DFT results

r²SCAN on HSE06 geometries predicts that a substitutional Ti impurity at the Hf site (TiHf) in m-hafnium(IV) oxide (charge +1, spin 1/2, about C1 symmetry) has a spin population summed over all Hf atoms of -0.04 electrons, a spin population summed over all O atoms of 1.07 electrons and a spin population summed over all Ti atoms of -0.03 electrons.